Simulation summary

Ta2NbGe6 (C222, No. 21)
functional: SevenNet-l3i5 (machine-learned potential)
remark: without LO-TO splitting
ω_max(Γ): 274 cm-1

CaScZn4 (Pmmm, No. 47), under biaxial strain of -2% in the (001) plane
functional: PET-MAD-S 1.6 (machine-learned potential)
remark: without LO-TO splitting
ω_max(Γ): 242 cm-1

CuCoP (P4/nmm, No. 129)
functional: HSE06 hybrid DFT
E_f: -0.2 eV per atom

Ca2Rh3Sb (R-3m, No. 166)
functional: PET-OMAD-S (machine-learned potential)
shear modulus (VRH average): 47.48 GPa
E_Hill: 125.2 GPa
elastic tensor component C11: 179.7 GPa
elastic tensor component C12: 61.02 GPa
elastic tensor component C13: 88.72 GPa
elastic tensor component C33: 209.7 GPa

Ba2SrRuO6 (I4/m, No. 87), under biaxial strain of -1.5% in the (001) plane
functional: HSE06 hybrid DFT
remark: not the ground state
total magnetic moment per atom: 0.2 μ_B/atom

LiTaIrAl (F-43m, No. 216), under biaxial strain of +3% in the (001) plane
functional: r2SCAN+D3(BJ)
strain-induced change in total energy: 22.29 meV per atom
average in-plane normal stress (+ tensile, − compressive): 8.241 GPa

LaYInZn (F-43m, No. 216)
functional: AM05
average DOS within approximately ±0.2 eV of the Fermi level: 0.873 states/eV per atom
⟨v_F⟩: 2.629 10⁵ m/s

Pb5GeSe6 (C2/m)
functional: GGA-PBEsol
minimum optical phonon frequency ω_min at the Γ point (imaginary modes negative): -45.81 cm-1

MgHg4Se2Te3 (R3m, No. 160)
functional: PET-OMat-S (machine-learned potential)
elastic tensor component C44: 10.48 GPa
ν (Hill average): 0.341
isotropic aggregate V_P: 2.807 km s⁻¹
polycrystalline transverse sound velocity: 1.378 km s⁻¹
Debye temperature (elastic): 142.2 K

ZnAl2SnN4 (I-4)
functional: PET-OMAD-S+D3(BJ) (machine-learned potential)
atomic volume: 12 Å³/atom

MgZn2F6 (P-31m, No. 162)
functional: HSE06 hybrid DFT
calculated bandgap energy: 7.0 eV

BaAuZn2Sn (I4mm)
functional: GGA-PBEsol
minimum optical phonon frequency ω_min at the Γ point (imaginary modes negative): 45.11 cm-1

MgMoCu2 (P4/mmm, No. 123)
functional: r2SCAN meta-GGA
average DOS within approximately ±0.2 eV of the Fermi level: 0.426 states/eV per atom
⟨v_F⟩: 5.722 10⁵ m/s
direction-averaged Drude plasma frequency: 6.067 eV
unscreened plasma energy in the basal plane: 6.897 eV
free-carrier plasma energy in the c direction: 3.910 eV
direction-averaged ρλ: 10.19 10⁻¹⁶ Ω m²

AgCdSbO4 (I-4), on the lattice of AgZnSbO4
functional: MACE-MPA-0 (machine-learned potential)
minimum optical phonon frequency ω_min at the Γ point (imaginary modes negative): 40.03 cm-1

GaAlSeS (P3m1), -1% biaxial strain in the (0001) plane
functional: PBEsol+D3(BJ)
atomic volume: 22 Å³/atom

Ag2AuSbTe4 (I-42m, No. 121)
functional: r2SCAN meta-GGA
average DOS within approximately ±0.2 eV of the Fermi level: 0.264 states/eV per atom

La2CuNi2 (Immm, No. 71)
functional: PET-OMat-S (machine-learned potential)
remark: without LO-TO splitting
ω_max(Γ): 182 cm-1

CrRu3 (Pm-3m, No. 221)
functional: SCAN+rVV10
atomic volume: 13 Å³/atom

Ti2AlC (R-3m), -1.5% biaxial strain in the (11-20) plane
functional: HSE06 hybrid DFT
remark: without LO-TO splitting
ω_max(Γ): 700 cm-1

AlGa3P4 (P3m1)
functional: HSE06 hybrid DFT
lattice constant a: 3.857 Å
cell parameter along the c axis: 12.70 Å
calculated density: 3.656 g cm⁻³
avg. NN distance r_NN: 2.365 Å
shortest Ga–neighbor distance in the first coordination shell: 2.365 Å
longest Ga bond length in the first coordination shell: 2.376 Å

AgCr2BiCl8 (I422, No. 97)
functional: GGA-PBEsol
remark: not the ground state; without LO-TO splitting
ω_max(Γ): 313 cm-1

TlCl2Br (Cm), at 3 GPa
functional: B1WC
calculated E_g (direct): 2.901 eV

Ag2GeTe3 (Imm2, No. 44)
functional: PET-OMat-S (machine-learned potential)
remark: without LO-TO splitting
ω_max(Γ): 209 cm-1

Ca4NSbTe (Cmcm, No. 63)
functional: PET-OMAD-S (machine-learned potential)
shear modulus (VRH average): 32.83 GPa
E_Hill: 79.79 GPa
ν (Hill average): 0.215
isotropic aggregate V_P: 4.770 km s⁻¹
polycrystalline transverse sound velocity: 2.874 km s⁻¹
Debye temperature (elastic): 322.4 K